* C substituting for O, with H added, near the a-Al$_{2}$O$_{3}$/a-InGaZn$_{4}$O$_{7}$ interface, 0.3 angstroms inside the Al$_{2}$O$_{3}$ (amorphous) from interface 1: HSE06 (remark: one site in one model; one charge is only metastable; the passivant doesn't stay bonded at the defect; a nearby site is lower; a lower state of another sort isn't counted; includes a wider rearrangement of the stack; an unsure charge correction; this method missed its lab check) Fermi level above the amorphous InGaZn$_{4}$O$_{7}$ VBM at which charge states +7 and +6 have equal formation energy 2.62 eV
* N substituting for O, with H added, near the a-HfO$_{2}$/a-InGaZn$_{4}$O$_{7}$ interface, 6.7 angstroms inside the InGaZn$_{4}$O$_{7}$ (amorphous) from interface 1: HSE06 (remark: one site in one model; one charge is only metastable; the glass itself may hold the carrier; the passivant doesn't stay bonded at the defect; includes a wider rearrangement of the stack; an unsure charge correction; its depth differs with its charge; this method missed its lab check) Fermi level above the amorphous InGaZn$_{4}$O$_{7}$ VBM at which charge states +5 and +4 have equal formation energy 3.14 eV